GGA-PBE predicts that ThCr2Si2-type LaCo2P2 (AFM stacking of FM (001) layers) has a calculated bandgap of 0.00 eV. When LaCo2P2 (I4/mmm) is measured, the band gap is 0 eV (a metal, no gap). HSE06@PBE gives HfSiC2 [P63mc] (biaxially strained by +0.5% in the (0001) plane) a calculated bandgap of 1.89 eV.